Calculated properties

| Compound | System | Functional | Remark | Total energy relative to the ferroelectric orthorhombic (Pca2_1) film [meV per formula unit] |
|---|---|---|---|---|
| HfO$_{2}$ in the centrosymmetric, antipolar orthorhombic Pbca structure | epitaxially strained to the (001) plane of the polar phase at +2% biaxial strain, in its own lowest-energy orientation | DFT (r2SCAN) | not checked against measurements | -20.2 |